First-principles data

We ran r2SCAN+rVV10 on MoCl5 on fluorinated wurtzite ZnO(10-10) with 11.9 F/nm² (coverage 0.75 per nm², reacted: split into MoCl4 (on O and Zn) and Cl (on Zn), 1 Mo-Cl bond opened) (remark: not checked against measurements; the surface is metastable, as it has a lower form; other products may be lower) and found that its energy change on reactive adsorption of the gas-phase molecule (negative if exothermic) is -2.59 eV.